Computed values

HSE06 hybrid DFT predicts that monoclinic Mo4Rh8CoNi3 (space group Cm, monoclinic) (remark: doubtful: it includes the strain energy of another functional's geometry) has a ΔE_mix vs. Amm2 MoRh2Co and Amm2 MoRh2Ni of -23.74 meV atom⁻¹.